With r2SCAN-D4//ωB97X-D3(BJ), we obtain for gaseous Nb(NtBu)F3 (name: (tert-butylimido)trifluoroniobium) (remark: not checked against measurements) a vertical ionisation energy (VIE) of 9.64 eV, an AIE of 9.04 eV, an adiabatic EA of 0.76 eV and an anion vertical detachment energy of 1.79 eV.
With DFT (r2SCAN), we obtain for interstitial F in bixbyite In2O3 (space group Ia-3) (charge -1) a fluorine–indium distance for the 3 closest indium neighbors of 2.24 Å, a force constant k of the F–In stretch (3 nearest In atoms) of 3.0 eV/Å², an interatomic distance r(F–In) to the 4th closest In atom of 2.42 Å, a F–In stretching force constant for the 4th nearest In atom of 0.1 eV/Å², a fluorine–oxygen distance for the 3 closest oxygen neighbors of 2.45 Å and a force constant k of the F–O stretch (3 nearest O atoms) of 4.3 eV/Å².
With DFT (r2SCAN), we obtain for the 98 O atoms in amorphous In-Ga-Zn-O (In:Ga:Zn = 2:2:1) (defect-free quenched configuration #6) (remark: not checked against measurements; a learned potential made the glass) an initial-state O 1s BE shift vs. the overall O mean, averaged over the 6 atoms with 3 In and 1 Zn nearest neighbors of -0.01 eV, an initial-state O 1s BE shift vs. the overall O mean, averaged over the 13 atoms with 1 In and 2 Ga nearest neighbors of 0.14 eV, an average O 1s binding energy of the 7 atoms bound to 1 In, 2 Ga and 1 Zn relative to that of all O atoms (initial-state approximation) of 0.13 eV, an average O 1s binding energy of the 11 atoms bound to 1 In, 1 Ga and 1 Zn relative to that of all O atoms (initial-state approximation) of -0.06 eV and an average O 1s binding energy of the 7 atoms bound to 1 In, 1 Ga and 2 Zn relative to that of all O atoms (initial-state approximation) of 0.02 eV.
With RPBE//rev-vdW-DF2, we obtain for the conversion of Al(CH3CH(CH2)CH3)Cl(ad) to AlCl(ad) + CH3CH(CH2)CH3(ad) on the mixed Al/Rh termination of RhAl(110) a transition-state energy relative to the adsorbed reactant of 0.73 eV.
Calculations on the electron-attachment-induced cleavage of vapor-phase PdH2 into neutral PdH and the atomic hydrogen anion with CCSD(T)//ωB97X-D3(BJ) (remark: not checked against measurements; a species has a lower, rearranged form) yield a 0 K thermochemical threshold energy of 0.36 eV.
Calculations on a Ga atom (bonded to 3 C, and to O of the surface) of intact adsorbed GaMe3 on α-cristobalite SiO2 (101) with a trimethylsiloxy grafting density of 2.4 nm⁻² and a surface OH density of 2.4 nm⁻² (surface concentration Γ = 0.61 nm⁻²) with r2SCAN+rVV10 (remark: one of several forms of this termination) yield a shortest Ga-C bond distance of 1.96 Å, a longest Ga–C bond length of 1.98 Å, a Ga–O bond length to the surface of 2.24 Å and a height z (z = 0 at the top heavy atom of the adsorbate-free surface) of -1.4 Å.
With hybrid DFT (HSE06), we obtain for the In_Ta defect in LiNbO3-type LiTaO3 an upper limit of the stable charge-state range of 4 e and a lowest thermodynamically stable charge state of -2 e.
With r2SCAN+rVV10, we obtain for wurtzite Al0.75Sc0.25N doped with 16.7% In on the cation sites (zero stress, one Al28Sc12In8N48 special quasirandom structure (SQS)) a Bader charge of Al (average) of 2.49 e, a Bader charge of In (average) of 1.54 e, a Bader charge of Sc (average) of 1.89 e and a Bader charge of N (average) of -2.18 e.
Calculations on the reaction Ru(PhEt)(Et-chd) → Ru(PhEt)* + Et-chd (Ru(PhEt)(Et-chd) = (1-ethyl-1,4-cyclohexadiene)(ethylbenzene)ruthenium) on amorphous WO3 with 4.1 OH/nm² (model of the native oxide on W) (surface cell area 1.46 nm²) with rev-vdW-DF2//r2SCAN+rVV10 (remark: r2SCAN+rVV10 missed its lab check on barriers; a lower path may exist; from a constrained structure, not a true saddle; may be too low, as electrons probably enter the slab's coarsely sampled conduction band; one patch of a glass that a learned potential made) yield a transition-state energy relative to the separated reactants of 0.06 eV.
Calculations on gaseous CH2ICHO (p = 10 Pa, p(N2) = 100 Pa) with unimolecular rate theory on ωB97M-V//PBE0-D3(BJ) (remark: this method missed its lab check on main-group rates; faster routes may be missing) yield a log10 of the upper limit to the total single-step unimolecular decomposition rate in s⁻¹ at 100 °C of -11.4, a log10 of the upper limit to the total single-step unimolecular decomposition rate in s⁻¹ at 200 °C of -6.2, a log10 of the upper limit to the total single-step unimolecular decomposition rate in s⁻¹ at 300 °C of -2.9, a log10 of the upper limit to the total single-step unimolecular decomposition rate in s⁻¹ at 400 °C of -0.7 and a temperature for an upper-limit total one-step unimolecular decomposition rate of 0.01 s⁻¹ of 335 °C.
With ωB97X-D3(BJ), we obtain for the gas-phase oxidative addition Rh(CH2CHCH2)(CO)2 + NH3 → RhH(CH2CHCH2)(NH2)(CO)2 a q(Rh) (Hirshfeld, reactant 1) of 0.16 e, a second reactant's reacting N–H bond length of 1.01 Å, a Mayer's bond order for the reacting nitrogen-hydrogen bond in the second-listed reactant of 1.00 and a nitrogen partial charge in reactant 2 (Hirshfeld scheme) of -0.33 e.
With HSE06 (relaxed in HSE06), we obtain for interstitial H in amorphous In-Ga-Zn oxide (In:Ga:Zn = 1:2:1) (Fermi level at the conduction band minimum, against ½H2) (remark: a learned potential made the glass; not checked against measurements) a sample-to-sample standard deviation of E_form at the most favourable site, charge state +1 of 0.18 eV and a SD over samples of E_f at the most stable site (q = -1, hydride only at q = -1) of 0.32 eV.
Calculations on gaseous SiCl(OMe)3 (name: chlorotrimethoxysilane) with ωB97M-V//ωB97X-D3(BJ) yield a cation relaxation energy (E_relaxed − E_neutral geometry) of -0.81 eV.
With PBEsol on r2SCAN geometries, we obtain for Cu diffusion by exchange with a vacancy in TiTaN2 (space group I41/amd) (ordered alloy, substitutional on the N site, paired with a N vacancy) (remark: the same calculation in r2SCAN missed its lab check) a diffusion activation energy at constant vacancy concentration of 1.95 eV.
Calculations on the gas-phase dissociative electron attachment e⁻ + PFBr2 → PFBr⁻ + Br with CCSD(T)//ωB97X-D3(BJ) (remark: not checked against measurements) yield a 0 K thermochemical threshold energy of 1.35 eV.
In experiments on Li (phase not stated), the electron–phonon coupling constant is 0.25 (point-contact (transport-like) lambda, free-electron model, point-contact spectroscopy). Calculations on 9R Li (space group R-3m) with DFT-PBEsol (remark: not checked against measurements) yield an electron-phonon interaction constant lambda of 0.384, an a-axis transport EPC constant of 0.396, a λ_tr along the c axis of 0.400 and an ω_ln (log-averaged phonon frequency) of 20.0 meV.
With r2SCAN+rVV10, we obtain for single K atom on suspended h-BN monolayer with a tetravacancy centred on one N whose 6 edge atoms are each terminated by one H (at the relaxed adatom position) (remark: this method missed its lab check) a distance from the sheet's mid-plane of 3.17 Å.
With DFT (r2SCAN), we obtain for ZrO2 + 6.25 at.% Ce (cation basis), orthorhombic Pbca, antipolar (on a (001) polar-phase template at -1% epitaxial strain, in its own energetically favored orientation, one Zr30Ce2O64 quasirandom configuration) (remark: not checked against measurements) a calculated electronic band gap (counting any defect levels) of 2.50 eV.
Calculations on the gas-phase reaction MoOCl4 + B(OH)(OSiH3)2 → Mo(OB(OSiH3)2)(OH)Cl4 (second reactant: a molecular model of boron's hydroxyl; surface modeled: silica) with ωB97X-D3(BJ) yield a q(Mo) (Hirshfeld, reactant 1) of 0.82 e, a second reactant's reacting H–O bond length of 0.96 Å and a Mayer's bond order for the reacting hydrogen-oxygen bond in the second-listed reactant of 0.91.
With HSE06 + transition-state theory with a kT/h prefactor, we obtain for a Si dangling bond (backed by three C) near the interface of SiO2 on the polar faces of 4H-SiC (0.8 Å into the 4H-SiC from interface 1, the Si face, (0001), of 4H-SiC against SiO2, total charge 0, reaction: Si-H → bare Si + H in a nearby bond) (remark: one path at one site in one model; the bonds that change differ from those named; an end point may not be fully relaxed; the path dips below its end; a lower spin state wasn't relaxed; this method missed its lab check) a log10 k_−1 (k_−1 in s⁻¹, reverse step, ZPE-corrected) at 125 °C of -10.9 and a log10 k_−1 (k_−1 in s⁻¹, reverse step, ZPE-corrected) at 400 °C of -0.9.
Calculations on the Ru(CH2CHCHCH) adsorbate on Ru(10-11) with r2SCAN+rVV10//rev-vdW-DF2 (remark: the same calculation in rev-vdW-DF2 missed its lab check) yield a formation energy, ΔE_form, using solid Ru, CH4 gas and H2 gas as references of 3.52 eV.
Calculations on Mo substituting for Ta in amorphous Ru37Ta37N26 (site average) with PBEsol on r2SCAN geometries (remark: not checked against measurements; a learned potential made the glass; only 2 sites gave a value) yield an energy of substitution with Mo and Ta chemical potentials taken from the bulk elements of 1.08 eV.
Calculations on the product complex of the gas-phase ligand exchange Pt(MeCp)(CH3)3 + BH3 → PtH(MeCp)(CH3)2 + BH2CH3 (multiplicity = 1) with r2SCAN-D4//ωB97X-D3(BJ) (remark: not checked against measurements) yield an enthalpy minus the summed enthalpies of the isolated reactants, all at 298 K of -97.4 kJ mol⁻¹.
Calculations on TiCuSi (space group Pnma) (r2SCAN structure, axes b < a < c) with HSE06 + Boltzmann transport with a constant mean free path (remark: the same calculation in r2SCAN missed its lab check) yield an apparent carrier conc. n_Hall at 295 K (from magnitude of avg. R_H) of 2.22 ×10²² cm⁻³ and a carrier Hall mobility normalised to a mean free path of 1 nm at 295 K of 1.46 cm²/(V s).
With rev-vdW-DF2, we obtain for SiCl4* → SiCl3* + Cl* on the Ni/Si-terminated NiSi(010) surface (lattice parameters b < a < c) (remark: this method missed its lab check) a transition-state energy relative to the adsorbed reactant of 0.47 eV and an E_a,app (from the gas-phase reactant) of 0.08 eV.
With HSE06 on r2SCAN geometries, we obtain for a Zn atom (bonded to 5 O at 2.01 to 2.33 Å) in amorphous In-Ga-Zn-O (In:Ga:Zn = 4:2:3) (defect-free quenched configuration #3) (remark: such values missed their lab check; a learned potential made the glass) a ⁶⁷Zn C_Q of 35.8 MHz.
With optB86b-vdW on r2SCAN geometries, we obtain for Cu interstitial migration in ZrB2 (space group P6/mmm) (remark: not checked against measurements; may not be converged with the cell's size) an E_sol of Cu at the highest saddle point (μ_Cu = E_bulk) of 9.01 eV.
Calculations on an ordered monolayer of the sulfonic acid C12H26O3S (R-SO3H → RSO3* + ½ H2, R = dodecyl) on unmodified copper (111) (coverage 5.21 molecules nm⁻², 2 per surface cell) with rev-vdW-DF2 (remark: this kind of calculation missed its lab check) yield an adlayer thickness from the outermost atom of the uncoated surface to that of the adsorbates, disregarding hydrogen of 16.4 Å.
With HSE06 ΔSCF, we obtain for an O atom (bonded to 3 Al at 1.78 to 1.84 Å; 2.4 Å from the defect's centre; 5.3 Å into the amorphous Al2O3 from the interface) at an O vacancy (charge 0; 5.1 Å into the amorphous Al2O3 from the interface) in a stack of bilayer of a-Al2O3 on top of a-InGaZnO4 (remark: atoms' shifts narrowly missed their lab check; one small model of the interface; the band offset between the layers probably has the wrong sign) an O 1s core-level shift with respect to the mean binding energy in the interior of a-InGaZnO4 without the defect of 0.54 eV.
With r2SCAN+rVV10, we obtain for tetragonal P42/nmc HfO2 with Y substituting 12.5% of the cation sites and charge-compensating vacancies on 3.12% of the O sites (on a (001) polar-phase template at 0% epitaxial strain, in its own energetically favored orientation, one Hf28Y4O62 quasirandom configuration) (remark: the tetragonal cell is distorted, and is tetragonal only on average) an effective coordination of Y atoms of 7.3, a mean bond length at Y sites of 2.322 Å, an effective coordination of Hf atoms of 6.5, a mean bond length at Hf sites of 2.127 Å, an effective coordination of O atoms of 3.4 and a mean bond length at O sites of 2.145 Å.
Calculations on the reaction O-H* + MoO2Cl2 → O-MoO2Cl* + HCl (first ligand exchange) on hydroxylated β-Ga2O3(010), with 5.8 terminal OH and 5.8 bridging OH per nm² (1.37 nm² cell) with r2SCAN+rVV10 yield a net charge of the reacting O atom from Bader analysis of the transition state of -1.19 e, a net charge of the reacting H atom from Bader analysis of the transition state of 0.55 e, a net charge of the reacting Mo atom from Bader analysis of the transition state of 2.60 e and a net charge of the reacting Cl atom from Bader analysis of the transition state of -0.66 e.
With r2SCAN+rVV10, we obtain for the reaction [CH2O3S]H* + RuO4 → [CH2O3S]ORuO2(OH)* at a full inhibitor layer of methanesulfonic acid (bound by MeSO3H + NH2* → CH3SO3* + NH3; 3.4 per nm²) on amorphous Si3N4 surface with 4.3 NH2 nm⁻² and 4.3 NH nm⁻² (surface cell area 1.16 nm²) (remark: not checked against measurements; its edge-sharing tetrahedra may be unusually reactive; one patch of a glass that a learned potential made; the slab has a lower form) an energy change of reaction from isolated reactants to adsorbed products of -0.89 eV.